DFT results

Crystal & Symmetry & Case & Functional & Remark & Result \\
\hline
B31 RhGe & - & (001) facet, film thickness 12.9 Å & WC & doubtful: it includes the strain energy of another functional's geometry & surface energy 1.72 J/m2 \\
Zr4CoPt & I422 & (100) surface, 9.7 Å film & DFT-r2SCAN & - & mean distance to the nearest neighbour 2.614 Å; distance between the film's outermost nuclei 8.438 Å; shortest distance between two atoms 2.451 Å \\
AuCu5 & P-62m & (10-10) surface, 3.9 Å film & DFT-HSE06 & doubtful & density of states within about 0.2 eV of the Fermi level 0.270 states/eV per atom \\
Ta$_3$Pt$_4$ & #139 & (110) facet, film thickness 11.9 Å & DFT-PBEsol & - & work function 4.91 eV \\